With DFT-LDA, we obtain for Mg(In) (site 2 of 3) in AlAsInP (Pm) (1 in 6) (remark: doubtful: it includes the strain energy of another functional's geometry) a ΔE_sub of 0.10 eV.